Simulation summary

When GaAlNP [P3m1] is calculated with PET-OMat-S (machine-learned potential) (remark: without LO-TO splitting), the highest Γ-point phonon frequency is 643 cm^-1.
When a niobium dopant on a silicon site in orthorhombic Ba2SiO4 (1 in every 4 substituted) is calculated with N12, the calculated max. energy gap near EF is 3.133 eV and the calculated gap between the highest occupied and lowest unoccupied levels is 0.087 eV.
We ran r2SCAN meta-GGA on Zr4NbGa3 [I4/mcm] and found that its a is 10.77 Å, its unit cell dimension c is 5.304 Å, its density is 7.196 g cm⁻³, its mean nearest-neighbor separation is 2.776 Å and its shortest nearest-neighbor distance is 2.652 Å.
When CaMg3Nb2N6 [P1] is calculated with r2SCAN meta-GGA, the reciprocal of the direction-averaged inverse hole effective mass is 0.679 m_e, the Voigt–Reuss–Hill shear modulus is 63.87 GPa, the VRH Young's modulus is 166.8 GPa, the formation energy referenced to the C2/c phases of Ca2NbN3 and Mg2NbN3 is 37.63 meV atom⁻¹, the ν_VRH is 0.305 and the vL (polycrystal) is 7.498 km/s.
We ran MACE-MPA-0 (machine-learned potential) on neutral antisite indium on the barium sublattice in BaPt4In [F-43m] (24-atom cell, chemical potentials of the pure elements) and found that its defect formation enthalpy ΔHf is 1.7 eV.
We ran DFT (PBEsol) on a neutral H interstitial in Sr2La4Sn3O2 [I4/mmm] (33-atom cell, from the pure elements) and found that its defect formation enthalpy ΔHf is 0.0 eV.
We ran HSEsol on Os substituting for Fe (next to 4 Hf and 4 Zr) in Hf3ZrFe4 [P4/mmm] (1 in 16) and found that its density of states N(E) averaged over approximately EF ± 0.4 eV is 0.140 states/eV per atom.
We ran r2SCAN meta-GGA on the (110) facet of Sc4Zr5 [I4/mmm] (6.7 Å thick) and found that its mean nearest-neighbor separation is 3.047 Å, its distance between the top and bottom atomic planes of the slab is 4.364 Å and its shortest nearest-neighbor distance is 2.990 Å.
When Pd4Ag [R-3m] is calculated with HSE06 hybrid DFT, the density of states N(E) averaged over approximately EF ± 0.2 eV is 1.016 states/eV per atom.
We ran HISS on a gallium dopant on an aluminum site (next to 9 Al and 3 Mo) in MoAl5 [R-3c] (1 in every 40 substituted) and found that its density of states N(E) averaged over approximately EF ± 0.4 eV is 0.197 states/eV per atom.
When Sc7CoCl12 [R-3] is calculated with PBE0-1/3, the calculated max. energy gap near EF is 2.025 eV and the calculated gap between the highest occupied and lowest unoccupied levels is 2.025 eV.
We ran WC on the (100) surface of TaZn8 [I4/mmm] (16.3 Å film) and found that its density of states N(E) averaged over approximately EF ± 0.2 eV is 0.370 states/eV per atom.